According to HSE06, ZrPtPd2 (space group No. 63) has a density of states within about 0.2 eV of the Fermi level of 0.211 states/eV per atom.
According to r2SCAN, a (110) slab of PtAg5 (space group No. 123) (6.0 Å film) (remark: doubtful) has a density of states within about 0.2 eV of the Fermi level of 0.404 states/eV per atom.
According to r2SCAN, a (10-11) slab of Ta2Mo5 (space group No. 166) (3.8 Å film) has a density of states within about 0.2 eV of the Fermi level of 1.187 states/eV per atom.
According to r2SCAN, Ti6N2O (space group P-31m) has a density of states within about 0.2 eV of the Fermi level of 0.740 states/eV per atom.